Computed values

crystal, space group, theory, density [g/cm³], states at Fermi level [per eV per atom]
CsYCuTe3, Cmcm, optB86b-vdW, 5.46, 0.572